DFT results

compound  case  theory  remark  result
ferroelectric orthorhombic hafnium dioxide  C atom occupying an O lattice site neighboring a N atom occupying an O lattice site (C_O–N_O), charge 0, spin 1/2, on the O site with 4 Hf at a mean 2.18 Å and the O site with 4 Hf at a mean 2.18 Å, about C1 symmetry, nucleus: O with 3 Hf at 2.04 to 2.15 Å, 2.73 Å from the atom with the most spin  r2SCAN on HSE06 geometries  the electron may be partly the host's own; in a test radical the isotropic part was over 25% off the all-electron value  isotropic ¹⁷O HFCC -10.4 MHz; anisotropic ¹⁷O hyperfine coupling constant b (A∥ = a + 2b) -4.75 MHz
the reaction Ru(cymene)(tmm)* → Ru(cyclo[C(C(CH3)2)CHCHC(CH3)CHCH])(tmm)* + H* on Ru(0001) precovered with 7.5 O per nm²  1.59 nm² cell, cymene: p-cymene, tmm: trimethylenemethane  harmonic transition-state theory on rev-vdW-DF2  this method missed its lab check on clean surfaces' barriers; the barrier may be too high, as the path starts above the reactants' lowest state; any barrier to entering the layer is left out; may be too fast, as any rise to the separated fragments isn't counted  log10 of the reactive sticking coefficient at 300 °C, neglecting site blocking by the layer -1.7